Calculated properties

We ran DFT-HSE06 on the (11-20) surface of ScNbC2 (space group P63/mmc) (8.0 Å film) (remark: doubtful: it includes the strain energy of another functional's geometry) and found that its surface energy σ is 2.8 J m⁻².
When the Mg3CuAl3Ge2 (10-10) surface (space group P-62m, #189) (5.8 Å thick film) is calculated with DFT-PBEsol, the surface energy σ is 1.0 J m⁻².
We ran DFT-PBEsol on the (11-20) surface of CoNi2Cu (space group R-3m) (6.2 Å film) and found that its surface energy σ is 2.6 J m⁻².
We ran DFT-HSE06 on the (110) surface of ZnAl3 (space group P4/mmm) (10.0 Å film) (remark: doubtful: it includes the strain energy of another functional's geometry) and found that its surface energy σ is 1.0 J m⁻².